First-principles data

amorphous In-Ga-Zn oxide (In:Ga:Zn = 2:1:2), hydroxyl's O at interstitial H (charge +1) / r²SCAN with a full core hole (remark: such values missed their lab check; a learned potential made the glass; some sites aren't minima in HSE06; some sites include a lasting rearrangement of the glass) / average defect-induced shift in the oxygen K-edge absorption onset over the 6 sites with 2 In and 1 Zn bonded neighbours, each referenced to the same atom without the defect: 1.90 eV / average defect-induced shift in the oxygen K-edge absorption onset over the 4 sites with 1 In and 1 Zn bonded neighbours, each referenced to the same atom without the defect: 1.56 eV / average defect-induced shift in the oxygen K-edge absorption onset over the 4 sites with 1 In and 2 Zn bonded neighbours, each referenced to the same atom without the defect: 2.02 eV / O K-edge absorption centroid shift relative to the same atom without the defect, averaged over 28 sites: 1.00 eV / shift in the center of gravity of the O K-edge absorption spectrum relative to the same atom in the defect-free structure, lowest value among 28 sites: 0.58 eV / first-moment (centroid) shift ΔE of the O K-edge absorption versus the same atom in the defect-free host, highest of 28 sites: 1.50 eV